PBE predicts that Ge4SSeTe2 (P2/m) (remark: without LO-TO splitting) has a highest optical phonon frequency at Γ of 172 1/cm.
PBE gives FeGeSi (Ima2) an atomic volume of 13 Å3/atom.